Calculated properties

According to HSE06-D3(BJ)//r2SCAN+rVV10 with a CCSD(T) cluster correction, the etch step (*Si)3Si• + Br2(g) → (*Si)3SiBr + Br(g) (the dangling bond taking Br from Br2) on Si(111), with one F on each top Si atom (1.15 nm² cell) (remark: not checked against measurements; without the halogen atom's spin-orbit coupling) has a binding energy of the reactant on the surface before reaction (negative if bound) of -0.42 eV, a ΔE (separated reactants → separated products) of -1.57 eV and a reaction energy before product desorption, relative to the separated reactants of -1.61 eV.
At the rev-vdW-DF2//r2SCAN+rVV10 level, the reaction O-HfCl3* + N2H4 → O-HfCl2(NHNH2)* + HCl (co-reactant's ligand exchange; following O-H* + HfCl4 → O-HfCl3* + HCl; the grafted Hf is bonded to one O and one OH of the surface) on α-cristobalite SiO2(101) with single silanols (one OH per surface Si) at 4.9 per nm² (1.63 nm² cell) (remark: not checked against measurements) shows a pre-reaction adsorption energy, negative when bound of -1.34 eV, an energy of the separated products relative to the separated reactants of 0.42 eV, a ΔE_rxn from the separated reactants to the separated products, at the most favourable site found of 0.31 eV, a reaction energy ΔE, separated reactants → adsorbed products (before desorption) of 0.11 eV and a product desorption energy of 0.32 eV.